Computed values

Calculations on monoclinic Rb2Al2BiAsH2 [Pm] (-0.8% uniaxial strain along [010]) with DFT (PBEsol) yield a computed minimum direct band gap of 1.254 eV.